crystal & space group & functional & shear modulus [GPa] & Young's modulus [GPa] \\
\hline
triclinic GaV2O5 & P-1 & r²SCAN+U & 91 & 239 \\
trigonal Mg2In2S5 & P-3m1 & r²SCAN+rVV10 & 20 & 52 \\